(1,3-cyclohexadiene)(p-cymene)ruthenium adsorbed on a full inhibitor layer of acetylacetone (enol) (bound by Hacac → C5H7O2* + ½ H2; 2.5 per nm²), less one molecule per cell, on Ru (0001), bare (1.57 nm² supercell, gas pressure 10 Pa) was studied in transition-state theory on optB88-vdW//r²SCAN+rVV10 (remark: not checked against measurements; with estimated vibrations), where its log10 of the equilibrium fractional coverage of the molecular (non-dissociated) precursor state at 250 °C, ignoring its reactions equals -4.5.
Within transition-state theory on HSE06-D3(BJ)//r²SCAN+rVV10, tetrakis(dimethylamido)titanium adsorbed on a full inhibitor layer of acetic acid (bound by AcOH + NH2* → C2H3O2* + NH3; 4.3 per nm²), less one molecule per cell, on amorphous Si₃N₄ with surface densities of 4.3 NH₂ and 4.3 NH per nm² (1.16 nm² supercell, gas pressure 10 Pa) (remark: not checked against measurements; one patch of a glass that a learned potential made; the slab has a lower form; with estimated vibrations) is found to have a log10 of the equilibrium fractional coverage of the molecular (non-dissociated) precursor state at 250 °C, ignoring its reactions of -7.3.
Within transition-state theory on optB88-vdW//r²SCAN+rVV10, tricarbonyl(trimethylenemethane)ruthenium adsorbed on W (110), bare (1.13 nm² supercell, gas pressure 10 Pa) (remark: not checked against measurements; the adsorbed molecule has a nearly broken bond) is found to have a log10 of the equilibrium fractional coverage of the molecular (non-dissociated) precursor state at 250 °C, ignoring its reactions of 0.0.
MoO2Cl2 adsorbed on a full inhibitor layer of bis(dimethylamino)dimethylsilane (bound by SiMe2(NMe2)2 + H* → SiC4H12N* + C2H7N; 2.1 per nm²), less one molecule per cell, on amorphous SiO₂ with 4.1 OH per 100 Å² of surface (1.45 nm² supercell, gas pressure 10 Pa) was studied in transition-state theory on HSE06-D3(BJ)//r²SCAN+rVV10 (remark: not checked against measurements; a better pose may have been missed; one patch of a glass that a learned potential made; the reference layer relaxed to a lower form; the slab has a lower form; with estimated vibrations), where its log10 of the equilibrium fractional coverage of the molecular (non-dissociated) precursor state at 400 °C, ignoring its reactions equals -8.5.
Methoxo(methyl)bis(methylcyclopentadienyl)hafnium adsorbed on a full inhibitor layer of bis(dimethylamino)dimethylsilane (bound by SiMe2(NMe2)2 + H* → SiC4H12N* + C2H7N; 1.7 per nm²) on amorphous HfO₂ with 6.7 OH per 100 Å² of surface (1.19 nm² supercell, gas pressure 10 Pa) was studied in transition-state theory on optB88-vdW//r²SCAN+rVV10 (remark: not checked against measurements; one patch of a glass that a learned potential made; with estimated vibrations), where its log10 of the equilibrium fractional coverage of the molecular (non-dissociated) precursor state at 250 °C, ignoring its reactions equals -6.4.
GeCl4 adsorbed on Si(100)-(2×1), with one H on each dimer atom (1.18 nm² cell, gas at 10 Pa) was studied in transition-state theory on optB88-vdW//r²SCAN+rVV10 (remark: not checked against measurements), where its log10 of the equilibrium fractional coverage of the molecular (non-dissociated) precursor state at 250 °C, ignoring its reactions equals -8.3.
Benzenethiol adsorbed on pristine TiN(100) (1.16 nm² supercell, gas pressure 10 Pa) was studied in transition-state theory on r²SCAN+rVV10 (remark: not checked against measurements), where its log10 of the equilibrium fractional coverage of the molecular (non-dissociated) precursor state at 250 °C, ignoring its reactions equals -2.4.
MoO2Cl2 adsorbed on bare cubic TaN(100), distorted (1.54 nm² supercell, gas pressure 10 Pa) was studied in transition-state theory on rev-vdW-DF2//r²SCAN+rVV10 (remark: not checked against measurements; its electronic state is in doubt; the ideal slab's distortion is peculiar to this cell), where its log10 of the equilibrium fractional coverage of the molecular (non-dissociated) precursor state at 250 °C, ignoring its reactions equals 0.0.
Within transition-state theory on r²SCAN+rVV10, H2O adsorbed on a full inhibitor layer of ethanol (bound by EtOH → C2H5O* + ½ H2; 4.7 per nm²) on bare Cu(111) (1.48 nm² cell, gas at 10 Pa) (remark: this method missed its lab check on layers' densities and losses; includes a rearrangement of the surface) is found to have a log10 of the equilibrium fractional coverage of the molecular (non-dissociated) precursor state at 250 °C, ignoring its reactions of -7.8.
Within transition-state theory on rev-vdW-DF2//r²SCAN+rVV10, bis(ethylcyclopentadienyl)ruthenium adsorbed on a full inhibitor layer of butanal (bound by butanal → C4H7O* + ½ H2; 6.1 per nm²), less one molecule per cell, on Co (0001), bare (1.47 nm² supercell, gas pressure 10 Pa) (remark: not checked against measurements; the reference layer relaxed to a lower form; with estimated vibrations) is found to have a log10 of the equilibrium fractional coverage of the molecular (non-dissociated) precursor state at 250 °C, ignoring its reactions of -11.2.
H2O adsorbed on a full inhibitor layer of ethanol (bound by EtOH + OH* → C2H5O* + H2O; 4.1 per nm²) on amorphous TiO2 with 4.1 OH per nm² (1.46 nm² cell, gas at 10 Pa) was studied in transition-state theory on rev-vdW-DF2//r²SCAN+rVV10 (remark: r2SCAN+rVV10 missed its lab check on layers' densities and losses; one patch of a glass that a learned potential made), where its log10 of the equilibrium fractional coverage of the molecular (non-dissociated) precursor state at 250 °C, ignoring its reactions equals -6.1.
Mo(C6H6)2 adsorbed on a full inhibitor layer of (dimethylamino)trimethylsilane (bound by SiMe3(NMe2) + H* → SiC3H9* + C2H7N; 2.7 per nm²) on amorphous Al₂O₃ with 7.2 OH per 100 Å² of surface (1.11 nm² supercell, gas pressure 10 Pa) was studied in transition-state theory on optB88-vdW//r²SCAN+rVV10 (remark: not checked against measurements; a structure isn't fully relaxed; one patch of a glass that a learned potential made; the slab has a lower form; with estimated vibrations), where its log10 of the equilibrium fractional coverage of the molecular (non-dissociated) precursor state at 250 °C, ignoring its reactions equals -5.4.
Within transition-state theory on optB88-vdW//r²SCAN+rVV10, dichlorobis(cyclopentadienyl)hafnium adsorbed on amorphous MoO3 with 4.1 OH per nm² (a model of molybdenum's native oxide) (1.46 nm² cell, gas at 10 Pa) (remark: not checked against measurements; one patch of a glass that a learned potential made) is found to have a log10 of the equilibrium fractional coverage of the molecular (non-dissociated) precursor state at 250 °C, ignoring its reactions of -4.0.
Within transition-state theory on ωB97M-V//r²SCAN+rVV10, MoOCl4 adsorbed on amorphous Ta₂O₅ with 4.7 OH per 100 Å² of surface (1.27 nm² supercell, gas pressure 10 Pa) (remark: not checked against measurements; includes a surface proton's move; one patch of a glass that a learned potential made; the slab has a lower form) is found to have a log10 of the equilibrium fractional coverage of the molecular (non-dissociated) precursor state at 250 °C, ignoring its reactions of 0.0.
MoCl5 adsorbed on a full inhibitor layer of methanethiol (bound by MeSH → CH3S* + ½ H2; 7.8 per nm²), less one molecule per cell, on Mo (110), bare (1.54 nm² supercell, gas pressure 10 Pa) was studied in transition-state theory on r²SCAN+rVV10 (remark: not checked against measurements; each molecule is taken to wait as the bound ion; the adsorbed precursor is ionized, so this holds only at about one per cell; with estimated vibrations), where its log10 of the equilibrium fractional coverage of the molecular (non-dissociated) precursor state at 400 °C, ignoring its reactions equals 0.0.
Tricarbonyl(1,3-cyclohexadiene)ruthenium adsorbed on hydroxylated monoclinic ZrO2(-111), with 4.5 bridging OH per nm² (1.33 nm² cell, gas at 10 Pa) was studied in transition-state theory on HSE06-D3(BJ)//r²SCAN+rVV10 (remark: not checked against measurements), where its log10 of the equilibrium fractional coverage of the molecular (non-dissociated) precursor state at 250 °C, ignoring its reactions equals -5.6.